1. a-In-Zn-O (cation ratio In:Zn = 1:3), Zn atom (with a share of the trapped electrons; neighbours O at 1.97, 2.00 and 2.09 Å; nearest metal Zn at 2.57 Å; 1.78 Å from the defect) at an O vacancy (charge 0; the missing O was bonded to 1 In and 3 Zn; nearest metals Zn at 1.6 Å, Zn at 1.8 Å, Zn at 1.8 Å, In at 2.6 Å and Zn at 3.1 Å): LAK ΔSCF on r2SCAN geometries (remark: not checked against measurements; a learned potential made the glass) core-level Zn 2p binding-energy shift (relative to its element's mean in the defect-free film) -0.35 eV
2. amorphous multicomponent oxide with In, Ga and Zn cations in a mole ratio of 1:1:4, Zn atom (neighbours O at 1.97, 2.00 and 2.00 Å; H at 1.67 Å; nearest metal Zn at 3.02 Å; 1.67 Å from the defect) at an O vacancy holding two H (charge 0; as two H on metals; the missing O was bonded to 2 In and 2 Zn; nearest metals In at 2.0 Å, Zn at 2.1 Å, Zn at 2.2 Å, In at 2.9 Å and Ga at 3.1 Å): HSE06 ΔSCF on r2SCAN geometries (remark: not checked against measurements; a learned potential made the glass) core-level Zn 2p binding-energy shift (relative to its element's mean in the defect-free film) 0.31 eV
3. amorphous In-Zn oxide (In:Zn = 1:1), Zn atom (neighbours O at 1.93, 2.00, 2.01 and 2.05 Å; nearest metal Zn at 3.02 Å), defect-free, quenched sample 6: LAK ΔSCF on r2SCAN geometries (remark: not checked against measurements; a learned potential made the glass) core-level Zn 2p binding-energy shift (relative to its element's mean in the defect-free film) 0.22 eV
4. amorphous Al2O3 film on amorphous InGaZnO4, Zn atom (bonded to 3 O at 1.84 to 1.99 Å; 4.0 Å from the defect's centre; 0.4 Å into the amorphous InGaZnO4 from the interface) at N on O's site with added H (charge +5; spin moment 1 μB; 3.7 Å into the amorphous InGaZnO4 from the interface) in a stack: HSE06 ΔSCF (remark: atoms' shifts narrowly missed their lab check; one small model of the interface; the mean of any spin-split line; includes a wider rearrangement of the stack; an unsure alignment; atoms move off their sites) core-level Zn 2p binding-energy shift (relative to the mean line inside the amorphous InGaZnO4 without the defect) 1.76 eV